[transition-state theory on r²SCAN+rVV10] OH-terminated amorphous SiO2 (4.1 OH nm⁻²), reaction Ru(C6H6)(chd) → Ru(C6H6)* + chd (Ru(C6H6)(chd) = (benzene)(1,3-cyclohexadiene)ruthenium) at a full inhibitor layer of bis(dimethylamino)dimethylsilane (bound by SiMe2(NMe2)2 + H* → SiC4H12N* + C2H7N; 2.1 per nm²), less one molecule per cell,, 1.45 nm² surface unit cell, gas-phase pressure of 10 Pa (remark: not checked against measurements; from a constrained structure, not a true saddle; one patch of a glass that a learned potential made; the constraint may raise the top; the reference layer relaxed to a lower form; the slab has a lower form; the true top may be higher; with estimated vibrations): log10 of the frequency factor for reaction of the adsorbed molecule in s⁻¹ at 250 °C = 12.8, log10 of the rate constant from the adsorbed state in s⁻¹ at 250 °C = -21.6